Computed values

At the rMS-RPBEl level, the (111) surface of Cs2UBr6 in Fm-3m (12.7 Å film) shows a largest spin moment on one atom of 2.058 μB.

At the PBEsol+U level, Ag2PbMnCl6 in R-3 shows a largest spin moment on one atom of 4.474 μB.